Ca/Ta co-substituted wurtzite GaN with cation-site fractions of 8.33% Ca and 4.17% Ta, cell and ions relaxed to zero stress, single Ga<sub>42</sub>Ca<sub>4</sub>Ta<sub>2</sub>N<sub>48</sub> SQS cell / r2SCAN+rVV10 / average Bader charge of Ga: 1.65 e / average Bader charge of Ca: 1.45 e / average Bader charge of Ta: 2.49 e / average Bader charge of N: -1.67 e
Ca/Hf co-substituted wurtzite GaN with cation-site fractions of 8.33% Ca and 8.33% Hf, (0001) film, 0% epitaxial strain, one Ga<sub>40</sub>Ca<sub>4</sub>Hf<sub>4</sub>N<sub>48</sub> SQS supercell / r2SCAN+rVV10 / average Bader charge of Ga: 1.65 e / average Bader charge of Ca: 1.46 e / average Bader charge of Hf: 2.35 e / average Bader charge of N: -1.69 e
antipolar Pbca polymorph of Hf<sub>0.5</sub>Zr<sub>0.5</sub>O<sub>2</sub> containing 3.12% gallium in its cation sublattice and 1.56% fluorine in its anion sublattice, cell and ions relaxed to zero stress, single Zr<sub>16</sub>Hf<sub>15</sub>GaO<sub>63</sub>F SQS cell / r2SCAN+rVV10 / average Bader charge of Ga: 2.02 e / average Bader charge of Hf: 2.73 e / average Bader charge of Zr: 2.69 e / average Bader charge of O: -1.35 e / average Bader charge of F: -0.81 e
layered hexagonal (held flat) GaN with Sc on 25% of the cation sites, clamped to the wurtzite phase's (0001) plane at +1% biaxial strain, one quasi-random Ga36Sc12N48 cell / r2SCAN+rVV10 / average Bader charge of Ga: 1.69 e / average Bader charge of Sc: 1.88 e / average Bader charge of N: -1.74 e
B3-type Ga<sub>0.75</sub>Sc<sub>0.25</sub>N with Gd at 2.08% cation-site occupancy, cell and ions relaxed to zero stress, single Ga<sub>35</sub>Sc<sub>12</sub>GdN<sub>48</sub> SQS cell / r2SCAN+rVV10 / average Bader charge of Ga: 1.62 e / average Bader charge of Sc: 1.88 e / average Bader charge of Gd: 1.85 e / average Bader charge of N: -1.69 e
wz-GaN containing compensating V<sub>cation</sub> (4.17% of cation sites) and V_N (4.17% of N sites), no external stress, supercell composition Ga<sub>46</sub>N<sub>46</sub> / r2SCAN+rVV10 / average Bader charge of Ga: 1.66 e / average Bader charge of N: -1.66 e
wurtzite GaN doped with 50% Lu on the cation sites, cell and ions relaxed to zero stress, single Ga<sub>24</sub>Lu<sub>24</sub>N<sub>48</sub> SQS cell / r2SCAN+rVV10 / average Bader charge of Ga: 1.61 e / average Bader charge of Lu: 1.94 e / average Bader charge of N: -1.77 e
zinc blende GaN with Mg on 8.33% of the cation sites and Zr on 8.33% of the cation sites, stress-free, one quasi-random Ga40Mg4Zr4N48 cell / r2SCAN+rVV10 / average Bader charge of Ga: 1.64 e / average Bader charge of Zr: 2.28 e / average Bader charge of Mg: 1.69 e / average Bader charge of N: -1.70 e